We ran DFT-LDA on Sn replacing Sb in AsSbSe₃ (Pnma) (1/8 substitution) (remark: doubtful: it includes the strain energy of another functional's geometry) and found that its ΔE_sub is -0.07 eV.